Simulation summary

Calculations on LaScF$_6$ (space group #225) with r2SCAN yield a calculated band-gap energy of 7.57 eV.